formula  functional  nitrogen–nitrogen distance for the ruptured bond in the reaction product [Å]  N–N Mayer bond order in the product (cleaved bond)  newly formed Mo–N bond distance in the product [Å]  MBO of the newly formed Mo–N bond in the product  Hirshfeld charge at the Mo center of the product [e]
gas-phase oxidative addition MoCp2 + N2H4 → Mo(NH2)2Cp2  ωB97X-D3(BJ)  2.56  0.00  2.07  1.00  0.58